First-principles data

r²SCANh run on tetragonal Ca2SrGe2O7 (I4/mmm, tetragonal) finished: magnetic moment = 0.0 μB per atom
r²SCAN run on hexagonal BeCo3Re2 (P63/mmc, hexagonal), spin-restricted finished: volume = 11 Å³ per atom
r²SCAN+U run on Fe3VO6 (P1) finished: magnetic moment = 0.0 μB per atom
r²SCAN run on cubic caesium hexafluorogermanate (Cs2GeF6) (Fm-3m, cubic) finished: magnetic moment = 0.0 μB per atom
r²SCAN run on monoclinic Co4Zr5Sc3Si8 (Pm, monoclinic) (remark: the magnetic order is undecided) finished: magnetic moment = 0.1 μB per atom
r²SCAN+rVV10 run on tetragonal SnHgBaTe4 (I-4, tetragonal) finished: magnetic moment = 0.0 μB per atom
r²SCAN run on triclinic Al3AgTe5 (P1, triclinic), spin-restricted finished: density = 4.82 g/cm³, cohesive energy = 3.27 eV/atom
the learned potential PET-MAD, at its own relaxed structure and not DFT's run on Cs3CuRhO5 (C2/m) finished: volume in a learned potential, at its own relaxed structure = 24.07 Å³ per atom, formation energy in a learned potential, at its own relaxed structures = -1.099 eV per atom, energy above rivals in a learned potential, at its own relaxed structures = 89 meV per atom
r²SCAN+U run on triclinic Cs3CoO5 (P-1, triclinic) finished: energy above competing phases = 33 meV/atom
HSE06 run on double perovskite BiYBa2O6 finished: computed band gap = 3.9 eV
PBEsol+DMFT at 600 K with a fixed double counting run on 3R-AgNiO2 (R-3m), double counting: fixed, kelvin: 600 finished: magnetic ions' share of the states at the poorer edge of the gap by DMFT, taken as 0 if there is no gap or a wide band sets it = 0.0 %
derived from the RPA on formation and cohesion (on PBEsol's orbitals) run on orthorhombic BaSiN2 (Cmce, orthorhombic) finished: formation energy per N atom by the RPA = -2.52 eV
r²SCAN run on hexagonal Os3NbB2 (P6/mmm, hexagonal) finished: magnetic moment = 0.0 μB per atom
r²SCAN+U+V run on tetragonal Cr8Fe3S16 (P-4m2, tetragonal), element: Fe finished: mean U by linear response in r2SCAN = 5.67 eV, mean V to the ligands by linear response in r2SCAN = 0.61 eV
r²SCAN run on rhombohedral RuMgF6 (R-3, rhombohedral) finished: largest atomic moment = 1.19 μB, magnetisation = 0.23 T, lead of parallel spins over the best other order = 0.0 meV per magnetic atom
r²SCAN+D4 run on trigonal As2Te (P-3m1, trigonal) finished: volume = 25 Å³ per atom
vdW-DF-cx run on monoclinic PtLiCsSe3 (C2/m, monoclinic) finished: density = 5.95 g/cm³
r²SCAN+rVV10 run on tetragonal TlCsO2 (I-42d, tetragonal) finished: formation energy = -1.1 eV per atom
r²SCAN+rVV10 run on triclinic K7Si3C32F21 (P1, triclinic) finished: bulk modulus = 65 GPa
r²SCAN run on cubic ZnY3 (Pm-3m, cubic) finished: magnetic moment = 0.2 μB per atom
r²SCAN+rVV10 run on V9O8F2 (R-3m) finished: largest atomic moment = 2.12 μB, magnetisation = 0.18 T, lead of parallel spins over the best other order = -425 meV per magnetic atom
r²SCAN run on orthorhombic FeMoB (Pnma, orthorhombic) finished: shear modulus = 160 GPa, Young's modulus = 398 GPa
r²SCAN run on rhombohedral lanthanum tungsten nitride (LaWN3) (R-3c, rhombohedral), spin-restricted finished: formation energy = -1.2 eV per atom
PBE run on tetragonal Be2MgF6 (I-42m, tetragonal) finished: formation energy = -3.3 eV per atom